First-principles data

- Sr$_{3}$Al$_{2}$Si$_{2}$ [C2/m], Cd substituting for Al (Cd$_\text{Al}$), 1 out of 10: r2SCAN+SOC near-Fermi-level density of states (DOS, window half-width ≈ 0.4 eV) 0.290 states/eV per atom
- GeBi4Se7 [P-3m1]: r2SCAN+rVV10 cell parameter a 4.117 angstrom, unit-cell edge length c 22.83 angstrom